First-principles data

HSE06 predicts that Y5GaTe5 (C2/m) has a calculated E_gap of 0.00 eV.
r²SCAN+U predicts that Mn11Sb2O14 (No. 166) has a calculated E_gap of 1.44 eV.
HSE06 predicts that Gd2O(CO3)2 (No. 150) has a calculated E_gap of 4.70 eV.
HSE06 gives Ra2PoO4 (No. 139) a calculated E_gap of 0.95 eV.
HSE06 gives Be4Si3BC3N (No. 156) a calculated E_gap of 1.04 eV.
r²SCAN+U predicts that Ba12CoMo11O48 (C2) has a calculated E_gap of 0.68 eV.
HSE06 gives Na2PdPtIn (Cc) a calculated E_gap of 0.00 eV.
r2SCAN gives KRh2GeO6 (No. 11) a calculated E_gap of 0.62 eV.